DFT results

Crystal  Space group  Theory  Mean electron effective mass [m_e]
BaSrZr2O6  P4/mmm  r²SCAN  0.51